Computed values

Within HSE12s, Ta3WMo2 (space group P4/mmm) is found to have a cell volume per atom of 17 Å3/atom.

Within PET-MAD-S 1.6 (machine-learned potential), RhPt intermetallic (space group Pm$\bar{3}$m, #221) is found to have a cell volume per atom of 15 Å3/atom.

Within DFT (r2SCAN), Mg4BiSbN6 (space group Cm) is found to have a calculated lowest direct band-gap energy E$_{dir}$ of 1.307 eV.

Within r2SCAN+rVV10, the hafnium titanium oxide HfTiO (space group P3m1, #156) (using the HfZrO cell parameters) is found to have a density of states within about 0.2 eV of the Fermi energy of 0.318 states/eV per atom and a Fermi-surface average of v$_F$ of 4.702 10⁵ m/s.

Within DFT (LDA), PbSn4S5 (space group R-3m) is found to have a cell volume per atom of 23 Å3/atom.

RbLiWO4 (space group I-4) (-2.4% uniaxial strain along [001]) was studied in DFT-PBEsol, where its elastic strain energy equals 0.658 meV per atom and its uniaxial tensile stress (negative in compression) equals -0.497 GPa.

IrCuIn$_4$ intermetallic (space group P4/mmm, #123) was studied in DFT (r2SCAN), where its density of states within about 0.2 eV of the Fermi energy equals 0.459 states/eV per atom, its polarization-averaged intraband plasma energy equals 6.826 eV, its basal-plane Drude plasma energy ħω_p equals 6.996 eV, its free-carrier plasma energy in the c direction equals 6.471 eV, its orientation-averaged ρλ product equals 10.21 10⁻¹⁶ Ω m² and its bulk resistivity × MFP, basal plane equals 9.789 10⁻¹⁶ Ω m².

manganese (Mn) (space group R$\bar{3}$m, #166) (pressurized to 5 GPa) was studied in DFT (r2SCAN), where its lowest zone-center optical phonon frequency (negative if imaginary) equals 119.3 cm-1.

Ba2InPO6 (space group Fm-3m) was studied in LAK, where its conduction-band effective mass equals 0.22 m_0.

ReSTe (space group P$\bar{6}$m2, #187) was studied in r2SCAN+rVV10, where its density of states within about 0.2 eV of the Fermi energy equals 0.800 states/eV per atom, its polycrystalline shear modulus in the Voigt-Reuss-Hill approximation equals 16.24 GPa, its E$_{VRH}$ equals 43.57 GPa, its elastic tensor component C$_{11}$ equals 90.45 GPa, its elastic tensor component C$_{12}$ equals 66.61 GPa and its elastic tensor component C$_{13}$ equals 22.39 GPa.

Within DFT (LDA), ordered Si$_{0.5}$Sn$_{0.5}$ (space group P6$_3$mc, #186) ((0001)-plane biaxial strain: -1%) is found to have a calculated lowest direct band-gap energy E$_{dir}$ of 0.401 eV.

NiCu3In2 (space group P-3m1) was studied in DFT-PBEsol, where its density of states within about 0.2 eV of the Fermi energy equals 0.309 states/eV per atom.